First-principles data

At the r2SCAN meta-GGA level, Ba3In2O5Cl2 [No. 139] shows a magnetic moment per atom of 0.00 μB/atom.

At the r2SCAN meta-GGA level, Sc2Co2Ga [No. 71] shows a magnetic moment per atom of 0.00 μB/atom.

According to r²SCANh, Ca2Sn2Si3O12 [No. 142] has a magnetic moment per atom of 0.00 μB/atom.

At the r²SCAN+rVV10 level, CsSrTeCl [P4/mmm] shows a magnetic moment per atom of 0.00 μB/atom.

According to DFT (PBE), Y3Mg3MnGe2 [No. 189] has a magnetic moment per atom of 0.35 μB/atom.

At the r²SCAN+U level, Na3FeF5 [No. 15] (remark: the magnetic order is undecided) shows a magnetic moment per atom of 0.44 μB/atom.

According to r2SCAN meta-GGA, BaLu2S4 [No. 63] has a magnetic moment per atom of 0.00 μB/atom.

According to r²SCAN+U, HgMnV2O6 [I41/amd] has a magnetic moment per atom of 0.00 μB/atom.

At the r²SCAN+U level, LiCoP2O7 [P1] shows a magnetic moment per atom of 0.00 μB/atom.

According to r²SCAN+rVV10, PbLu2Se4 [No. 12] has a magnetic moment per atom of 0.00 μB/atom.

According to DFT (PBE), barium gadolinium niobate double perovskite [No. 87] has a magnetic moment per atom of 0.70 μB/atom.

According to r²SCAN0, BeSiF6 [No. 225] has a magnetic moment per atom of 0.00 μB/atom.

At the DFT (PBE) level, Hf2O2SeS [No. 4] shows a magnetic moment per atom of 0.00 μB/atom.

At the DFT (PBE) level, Sr2Au3P2I [No. 166] shows a magnetic moment per atom of 0.00 μB/atom.

At the PBE+U level, LiMgMn2O4 [No. 15] shows a magnetic moment per atom of 0.00 μB/atom.

According to r2SCAN meta-GGA, Ca2La2O5 [No. 63] has a magnetic moment per atom of 0.00 μB/atom.